Simulation summary

orthorhombic AsAuCsRb (space group Ama2, no. 40) / EV93 (remark: doubtful) / electron effective mass 0.52 electron masses
trigonal Ag2FrRbTe2 (space group P-3m1, no. 164) / DFT-PBEsol / electron effective mass 0.06 electron masses
orthorhombic ISeY (space group Pmmn, no. 59) / r2SCAN+D3(BJ) (remark: doubtful) / electron effective mass 0.65 electron masses
orthorhombic F5HgIn (space group Cmcm, no. 63) / DFT-r2SCAN / electron effective mass 0.44 electron masses